r2SCAN+rVV10 run on GdAg8In7Te12Se4 [P1, no. 1] finished: volume per atom = 32.2 Å^3/atom
r²SCAN run on ScVRu2 [Fm-3m, no. 225] finished: volume per atom = 14.6 Å^3/atom